{"formula": "Fm-3m SrTe(100) on Pm-3m BaZrO3(100)", "xc": "r²SCAN+rVV10", "work of interfacial separation [J m⁻²]": 0.640, "shortest nearest-neighbor distance across the interface [angstrom]": 2.64, "interfacial dipole [eV]": 0.995}
{"formula": "MgZr3O", "sg": "Pm-3m", "xc": "DFT-r2SCAN", "E_form [eV/atom]": -1.10}